Computed values

compound; space group; system; method; remark; defect formation enthalpy ΔH_f [eV]
NbZr4CN4; No. 166; Nb_Zr^{0} (next to 6 N), relative to the pure elements, supercell of 30 atoms; HSE06 hybrid DFT; doubtful: it includes the strain energy of another functional's geometry; 1.27
CuPt4Ca2Si3; No. 115; Cu_Si^{0} (4-fold site), relative to the pure elements, supercell of 30 atoms; r2SCAN meta-GGA; -; 0.98
Si2GeSn; No. 25; V_Si^{0} (next to 2 Ge and 2 Si), in-plane biaxial strain of +1.5%, (001)-oriented ({001} in the tetragonal setting), supercell size 32 atoms, elemental reference states; GGA-PBEsol; -; 2.64
Al2La2Ge; No. 63; V_Al^{0} (next to 1 Al and 2 Ge), relative to the pure elements, supercell of 30 atoms; GGA-PBEsol; -; 1.72